Calculated properties

TmScIn (space group P63/mmc), (11-20) surface / DFT-r2SCAN / work function: 3.6 eV